First-principles data

According to RPBE on r2SCAN geometries, vacancy-mediated antimony diffusion in hexagonal ZrB2 (zirconium boride) in P6/mmm, #191 (on the Zr sublattice, in a pair with one Zr vacancy) (remark: the same calculation in r2SCAN missed its lab check; may not be converged with the cell's size; an upper bound) has a Q at fixed vacancy concentration of 4.20 eV.